Computed values

We ran r²SCAN ΔSCF on an Al atom (bonded to 3 O at 1.72 to 1.77 Å and 1 N at 1.88 Å; bonded to the added N; 2.6 Å into the amorphous Al2O3 from the electrode's outer plane) at interstitial N (1.0 Å outside the electrode's outer plane) in a stack of TiN(001)/amorphous Al₂O₃/TiN(001) with an excess of 5.2 O atoms nm⁻² (remark: atoms' shifts narrowly missed their lab check; one small model of the interface; the stack has a lower, rebuilt form; includes a wider rearrangement of the stack; atoms move off their sites; the oxide's binding energies are probably too high) and found that its EB(Al 2p) relative to EF, calibrated to one measured peak is 73.61 eV.
We ran PBEsol ΔSCF on r²SCAN geometries on an Al atom (bonded to 8 Ti at 2.79 to 3.01 Å and 1 Hf at 3.12 Å; in the electrode's outer plane) in a stack of monoclinic HfO2(001) between Ti3AlC(001) electrodes (remark: atoms' shifts narrowly missed their lab check; one small model of the interface; the stack's own moments are left out) and found that its EB(Al 2p) relative to EF, calibrated to one measured peak is 72.40 eV.
We ran r²SCAN ΔSCF on an Al atom (bonded to 4 O at 1.75 to 1.79 Å; 5.0 Å into the amorphous Al2O3 from the electrode's outer plane) in a stack of TaN(001)/amorphous Al₂O₃/TaN(001) with an excess of 4.8 O atoms nm⁻² (remark: atoms' shifts narrowly missed their lab check; one small model of the interface; the stack has a lower, rebuilt form; the oxide's binding energies are probably too high) and found that its EB(Al 2p) relative to EF, calibrated to one measured peak is 75.51 eV.
When the mean line of the regular Al atoms 3 to 5.5 Å from the metal in the amorphous Al2O3 in a stack of metal-insulator-metal structure with Ru(0001) electrodes and an amorphous Al₂O₃ dielectric is calculated with r²SCAN ΔSCF (remark: one small model of the interface; the stack has a lower, rebuilt form; the oxide's binding energies are probably too high), the EB(Al 2p) relative to EF, calibrated to one measured peak is 74.80 eV.